Computed values

| formula | case | functional | remark | vertical level above valence band (charge +1 to +2) [eV] | vertical level below conduction band (charge +1 to +2) [eV] |
|---|---|---|---|---|---|
| amorphous InGaZnO4 | W on Ga's site, mean over sites | HSE06 | this method missed its lab check; a learned potential made the glass; only 3 of 6 sites gave a value | 1.48 | 1.22 |